Computed values

Compound, Space group, System, Functional, Remark, Result
Al₃NbO₇, No. 62, -, DFT (LDA), doubtful: it includes the strain energy of another functional's geometry, formation energy per atom -3.03 eV/atom
VHf₂SeS₅, No. 8, under an applied pressure of 2 GPa, r2SCAN-L, -, density of states within about 0.2 eV of the Fermi energy 0.410 states/eV per atom; electron spin polarization in an energy window around EF 92.38 %; largest local magnetic moment (spin contribution) 1.222 Bohr magnetons
ZnSbAs, No. 156, -, MS0, -, cell volume per atom 21.0 Å^3/atom
SrPbBi₂, No. 123, -, hybrid DFT (HSE06), -, density of states within about 0.2 eV of the Fermi energy 0.518 states/eV per atom; average Fermi velocity 7.500 10⁵ m/s
Ag₈Ga, No. 139, -, GFN1-xTB (tight binding), -, "second-order elastic constant C44 26.36 GPa; νH 0.419; longitudinal wave velocity of the polycrystalline aggregate 3.608 km s⁻¹; speed of sound (shear waves, polycrystal) 1.344 km s⁻¹; Debye temperature from elastic constants 171.1 K"
LaCuPb, No. 186, "biaxial ε∥ = +1.5%, (101̄0) plane", WC, -, density of states within about 0.2 eV of the Fermi energy 0.246 states/eV per atom
K2SnF6, Fm-3m, on the lattice of Tl2SnF6, DFT (r2SCAN), -, theoretical VBM–CBM gap 6.41 eV
BeZn₃S₄, No. 215, -, HSEsol, -, theoretical VBM–CBM gap 3.98 eV
NbAu, P4/mmm, -, DFT (r2SCAN), -, density of states within about 0.2 eV of the Fermi energy 0.751 states/eV per atom; average Fermi velocity 5.703 10⁵ m/s
Hf₂GaN, No. 160, -, MACE-MPA-0 (machine-learned potential), without LO-TO splitting, highest phonon wavenumber at q = 0 (without LO–TO splitting) 345 cm-1
BaSr2MgP2O, I4mm, -, MACE-MPA-0 (machine-learned potential), -, cell volume per atom 26.0 Å^3/atom
V₂Se, No. 129, +1.6% uniaxial deformation along [001], TASK, -, density of states within about 0.2 eV of the Fermi energy 0.704 states/eV per atom
Ti₃Co₄Al, No. 123, -, DFT (PBEsol), -, magnetic moment per atom 0.29 μB/atom
Ti₂GeN, No. 166, -, PET-MAD-S 1.6 (machine-learned potential), -, cell volume per atom 12.9 Å^3/atom
ordered Cs₀.₅Na₀.₅Br, No. 129, "biaxial ε∥ = +1.5%, (001) plane", TASK, -, theoretical direct band gap 7.386 eV
Sn₃HfS₃Se₅, No. 156, -, rev-vdW-DF2, -, formation energy per atom -0.67 eV/atom